ordered Ga0.75Al0.25P (P-43m, #215), bismuth at the gallium position, atomically ordered alloy / hybrid DFT (HSE06) / emission bandwidth at 300 K for electron capture by a center of charge +1 0.24 eV
ordered AlSb0.125As0.875 (F-43m, #216), tin at the arsenic position, ordered-alloy host, Wyckoff position 24g, coordinated by 4 Al atoms (mean bond length 2.47 Å) / DD-RSH-CAM (remark: this method missed its lab check on levels) / emission bandwidth at 300 K for electron capture by a center of charge 0 0.30 eV
ordered Mg0.25Zn0.75Se (P-43m, #215), chromium at the magnesium position, atomically ordered alloy / DD-RSH-CAM (remark: this method missed its lab check on levels) / emission bandwidth at 300 K for electron capture by a center of charge +1 0.37 eV